{"compound": "zinc antimonite (ZnSb2O4)", "space_group": "P4_2/mbc", "method": "r²SCAN+rVV10", "density [g/cm³]": 5.82, "energy above competing phases [meV/atom]": -10, "cohesive energy [eV/atom]": 4.19}
{"compound": "RhCrSrO4", "space_group": "Pnma", "method": "r²SCAN", "density [g/cm³]": 6.48, "energy above competing phases [meV/atom]": 76, "cohesive energy [eV/atom]": 5.27}
{"compound": "Al5Sc2Si", "space_group": "P4/mmm", "method": "r²SCAN+rVV10", "density [g/cm³]": 3.17, "energy above competing phases [meV/atom]": 52, "cohesive energy [eV/atom]": 4.43, "states at Fermi level [per eV per atom]": 0.37}
{"compound": "anti-rutile dititanium nitride", "method": "r²SCAN", "density [g/cm³]": 4.95, "energy above competing phases [meV/atom]": -52, "cohesive energy [eV/atom]": 6.18, "states at Fermi level [per eV per atom]": 0.45, "measured": "density = 4.91 g/cm³ (X-ray density)"}
{"compound": "Nb3BN", "space_group": "R-3", "method": "r²SCAN", "density [g/cm³]": 7.63, "energy above competing phases [meV/atom]": 187, "cohesive energy [eV/atom]": 6.84, "states at Fermi level [per eV per atom]": 0.49}
{"compound": "AlMoGe", "space_group": "Fdd2", "method": "revTPSS", "density [g/cm³]": 7.32, "states at Fermi level [per eV per atom]": 0.64}
{"compound": "HfKCsO3", "space_group": "Pnma", "method": "r²SCAN", "density [g/cm³]": 5.65, "energy above competing phases [meV/atom]": 8, "cohesive energy [eV/atom]": 5.45}
{"compound": "NaSi2As3", "space_group": "Cc", "method": "r²SCAN", "density [g/cm³]": 3.62, "energy above competing phases [meV/atom]": 130, "cohesive energy [eV/atom]": 3.32}